rev-vdW-DF2 predicts that CoSi2 (331) (Fm-3m) (outer planes as cut: Co/Si/Si/Co at depths of 0.0/0.3/0.9/1.2 Å) (remark: not checked against measurements) has a work function of 4.80 eV. As measured, CoSi2 (Fm-3m) has a work function of 4.55 eV (polycrystal).
RPBE predicts that the ruthenium (0001) face carrying 25% of a monolayer of S (remark: the added element's arrangement is assumed) has a work function of 5.04 eV.
rev-vdW-DF2 predicts that RhSi (101) (Pnma) (outer planes as cut: Si/Si/Si/Rh2 at depths of 0.0/1.1/1.6/1.8 Å, axes: 5.6 × 3.1 × 6.4 Å) (remark: not checked against measurements) has a work function of 5.13 eV.
PBEsol gives Ta(110) with 1/4 ML of substitutional Si in the topmost layer (remark: the added element's arrangement is assumed) a work function of 4.38 eV.
LDA on rescaled PBEsol geometries predicts that RuAl (110) (Pm-3m) (unreconstructed) (remark: not checked against measurements) has a work function of 4.99 eV.
r²SCAN+rVV10//rev-vdW-DF2 predicts that ZrAl3 (001) (I4/mmm) (outer planes as cut: Al2/Zr/Al/Al2 at depths of 0.0/2.1/2.2/4.3 Å, axes: 4.0 × 4.0 × 17.3 Å) (remark: not checked against measurements) has a work function of 4.34 eV. In the lab, ZrAl3 (phase not stated) shows a work function of 3.31 eV (1400 K, approximate).
RPBE on rescaled PBEsol geometries gives NiSi2 (223) (fluorite structure, unreconstructed, terrace ending in a whole Si-Ni-Si layer, vicinal to (111), lowest-energy edge termination in PBEsol at midway chemical potentials, whose least coordinated atom is Si with 5 neighbours, stoichiometric) (remark: not checked against measurements) a work function of 4.63 eV.
RPBE predicts that W(110) with 1/4 ML of substitutional Si in the topmost layer (remark: the added element's arrangement is assumed) has a work function of 4.53 eV.